| Compound | Symmetry | System | Method | Remark | Result |
|---|---|---|---|---|---|
| clean Ru(0001) | - | band of the umbrella of CH3 bonded to Al (one mode per cell) at the reacting site before the step AlMe2* → AlMe* + Me* (earlier: AlMe3 monomer dissociates at its bond to Me), 1.0 nm² cell | r2SCAN+rVV10 | such values missed their lab check in r2SCAN+rVV10; one Me had left the Al atom beforehand, which the equation doesn't show; other bonds also changed, which the equation doesn't show | band position (harmonic approximation) 1179 1/cm; harmonic wavenumber ν̃ of the deuterated analogue (D instead of H) 926 1/cm |
| wurtzite GaN | P63mc | Li on Ga's site next to Sc on Ga's site, charge -2, atom: Sc with 4 N at 1.98 to 2.12 Å, part of the defect | HSE06 ΔSCF on r2SCAN geometries | such values missed their lab check, which had only other elements | Sc 2p core-level shift with respect to Sc_Ga in the 0 charge state -1.08 eV |
| amorphous In-Ga-Zn oxide (In:Ga:Zn = 1:3:6) | - | H atom (of a hydroxyl; nearest O at 0.977 and 2.00 Å; its O has Ga at 1.89 Å (which has 4 O), Zn at 2.10 Å (5 O), Zn at 2.21 Å (4 O)) at interstitial H (charge +1; as a hydroxyl; nearest metals Zn at 2.3 Å, Ga at 2.5 Å, Ga at 2.6 Å, Zn at 2.7 Å and Ga at 3.1 Å) | HSE06 on r2SCAN geometries | such values missed their lab check, which had only other elements; a learned potential made the glass | ²H QCC (C_Q) 0.262 MHz; electric field gradient asymmetry parameter 0.01 |
| Ge(111), with one H on each top Ge atom, after adsorbing 9.6 H per nm² | - | 1.25 nm² cell | r2SCAN+rVV10 | a rebuilt layer, which a real surface needn't reach | broken back-bond count per simulation cell 6 |